DFT results

| Crystal | System | Theory | Remark | c-axis soft-mode contribution normalized to the c-axis ionic dielectric constant |
|---|---|---|---|---|
| RP-phase Sr$_{3}$Ti$_{2}$O$_{7}$ co-doped with 1 La and 1 Na at the Sr site per 2 f.u. | lowest arrangement found, stress-free, space group P1, the ideal Ruddlesden-Popper cell's axes a ≤ b | r2SCAN+rVV10 | this method missed its lab check; the cell is polar, so this may be a frozen ferroelectric's response | 0.13 |
| Ruddlesden-Popper phase Sr$_{5}$Ti$_{4}$O$_{13}$ | (001) film at 0% biaxial strain, space group Ccc2, the ideal Ruddlesden-Popper cell's axes a ≤ b | GGA-PBEsol | the same calculation in r2SCAN+rVV10 missed its lab check; functionals disagree on whether it's polar; the cell is polar, so this may be a frozen ferroelectric's response; r2SCAN+rVV10 missed a lab check of how strain shifts anatase's soft mode | 0.27 |